Calculated properties

* HfVO4 [R-3m]: LDA+U density of states within about 0.2 eV of the Fermi level 0.441 states/eV per atom, spin polarisation near the Fermi level 99.72 %, largest spin moment on one atom 1.183 μB
* PbSiCSn [Pmm2], using the GeSiCSn cell parameters: DFT-PBEsol density of states within about 0.2 eV of the Fermi level 0.258 states/eV per atom
* TiB [Pnma], +0.8% biaxial strain in the (001) plane: DFT-PBEsol density of states within about 0.2 eV of the Fermi level 0.501 states/eV per atom, energy relative to the unstrained cell 1.686 meV/atom, mean in-plane stress, positive in tension 4.287 GPa
* In [Im-3m]: AM05 density of states within about 0.2 eV of the Fermi level 0.462 states/eV per atom, mean Fermi velocity 15.17 10⁵ m/s, elastic constant C11 40.18 GPa, elastic constant C12 40.89 GPa, elastic constant C44 10.90 GPa
* ZrN [P63/mmc]: revPBE density of states within about 0.2 eV of the Fermi level 0.275 states/eV per atom
* NaDyS2 [R-3m]: MS2 density of states within about 0.2 eV of the Fermi level 0.666 states/eV per atom, mean Fermi velocity 0.867 10⁵ m/s, spin polarisation near the Fermi level -83.41 %, largest spin moment on one atom 4.715 μB
* ScIn2P2Bi [P-6m2]: DFT (LDA) density of states within about 0.2 eV of the Fermi level 0.574 states/eV per atom
* PFeO3 [P4mm], under an applied pressure of 5 GPa: DFT-PBE density of states within about 0.2 eV of the Fermi level 0.173 states/eV per atom, spin polarisation near the Fermi level -17.43 %, largest spin moment on one atom 3.807 μB